Calculated properties

According to DFT (r2SCAN), an In atom (neighbours O at 2.01, 2.04, 2.18, 2.28 and 2.31 Å; nearest metal Zn at 3.06 Å; 2.42 Å from the defect) at an O vacancy (charge +2; the missing O was bonded to 3 In and 1 Zn; nearest metals Zn at 2.1 Å, In at 2.4 Å, In at 2.5 Å, In at 2.6 Å and In at 3.1 Å) in amorphous In-Zn oxide (In:Zn = 5:1) (remark: not checked against measurements; a learned potential made the glass; without the cell's charged background, about 0.2 eV higher per unit of positive charge; with the core hole its sign may differ) has an initial-state contribution to the In 1s binding energy shift from the average over In atoms in the defect-free film of 0.32 eV and a defect-induced initial-state shift in the In 1s binding energy of the same atom of 0.52 eV.
According to DFT (r2SCAN), an In atom (bonded to 5 O; 2.57 Å from the defect) at interstitial H (charge +1; as a hydroxyl; nearest metals In at 2.5 Å, In at 2.6 Å, In at 2.6 Å, In at 2.8 Å and In at 3.1 Å) in non-crystalline In–Ga–Zn oxide with [In]:[Ga]:[Zn] = 10:1:1 (remark: not checked against measurements; a learned potential made the glass; includes a lasting rearrangement of the glass; without the cell's charged background, about 0.2 eV higher per unit of positive charge; with the core hole its sign may differ) has an initial-state contribution to the In 1s binding energy shift from the average over In atoms in the defect-free film of 0.22 eV and a defect-induced initial-state shift in the In 1s binding energy of the same atom of 0.03 eV.
At the DFT (r2SCAN) level, an In atom (bonded to 5 O; 2.64 Å from the defect) at interstitial H (charge +1; as a hydroxyl; nearest metals Zn at 2.4 Å, Zn at 2.4 Å, Zn at 2.5 Å, Zn at 2.6 Å and In at 2.6 Å) in a-In-Zn-O (cation ratio In:Zn = 1:2) (remark: not checked against measurements; a learned potential made the glass; without the cell's charged background, about 0.2 eV higher per unit of positive charge; with the core hole its sign may differ) shows an initial-state contribution to the In 1s binding energy shift from the average over In atoms in the defect-free film of 0.24 eV and a defect-induced initial-state shift in the In 1s binding energy of the same atom of 0.17 eV.
At the DFT (r2SCAN) level, an In atom (bonded to 5 O; 2.85 Å from the defect) at an O vacancy (charge +2; the missing O was bonded to 3 In; nearest metals In at 2.5 Å, In at 2.6 Å, In at 2.9 Å, Ga at 3.1 Å and In at 3.2 Å) in amorphous In-Ga oxide (In:Ga = 3:1) (remark: not checked against measurements; a learned potential made the glass; includes a lasting rearrangement of the glass; without the cell's charged background, about 0.2 eV higher per unit of positive charge; with the core hole its sign may differ) shows an initial-state contribution to the In 1s binding energy shift from the average over In atoms in the defect-free film of 0.33 eV and a defect-induced initial-state shift in the In 1s binding energy of the same atom of 0.18 eV.
At the DFT (r2SCAN) level, an In atom (with a share of the trapped electrons; neighbours O at 2.13, 2.24, 2.25, 2.26 and 2.31 Å; nearest metal In at 2.89 Å; 2.47 Å from the defect) at an O vacancy holding one H (charge -1; as H on metal; the missing O was bonded to 4 In; nearest metals In at 2.1 Å, In at 2.1 Å, In at 2.5 Å, In at 2.6 Å and In at 2.8 Å) in non-crystalline In–Ga–Zn oxide with [In]:[Ga]:[Zn] = 3:1:1 (remark: not checked against measurements; a learned potential made the glass; it may ionize in a larger cell; metals trap two of the electrons, and in HSE06 such forms are almost never as stable as charge +1; without the cell's charged background, about 0.2 eV higher per unit of positive charge; with the core hole its sign may differ) shows an initial-state contribution to the In 1s binding energy shift from the average over In atoms in the defect-free film of 0.10 eV and a defect-induced initial-state shift in the In 1s binding energy of the same atom of -0.01 eV.
At the DFT (r2SCAN) level, an In atom (bonded to 6 O; 3.41 Å from the defect) at interstitial H (charge +1; as a hydroxyl; nearest metals Ga at 2.4 Å, Ga at 2.5 Å, Ga at 2.9 Å, Ga at 2.9 Å and In at 3.4 Å) in non-crystalline In–Ga–Zn oxide with [In]:[Ga]:[Zn] = 2:3:1 (remark: not checked against measurements; a learned potential made the glass; without the cell's charged background, about 0.2 eV higher per unit of positive charge; with the core hole its sign may differ) shows an initial-state contribution to the In 1s binding energy shift from the average over In atoms in the defect-free film of 0.22 eV and a defect-induced initial-state shift in the In 1s binding energy of the same atom of 0.11 eV.